Computed values

When an ordered monolayer of the phosphonic acid C18H39O3P (R-PO(OH)2 → RPO3* + H2, R = octadecyl) on pristine (100) facet of Cu (5.26 molecules per nm², 2 per cell) is calculated with rev-vdW-DF2 (remark: this kind of calculation missed its lab check; such changes were mostly too negative), the change in work function on coating is 0.31 eV.
When an ordered monolayer of the carboxylic acid C13H26O2 (R-COOH → RCOO* + H*, R = dodecyl, H* on a surface anion) on bare (-111) surface of the monoclinic polymorph of HfO2 (4.58 molecules per nm², 2 per cell) is calculated with optB88-vdW on rev-vdW-DF2 geometries (remark: this kind of calculation missed its lab check; such changes were mostly too negative), the change in work function on coating (the step in the vacuum level, with no band bending) is -1.52 eV.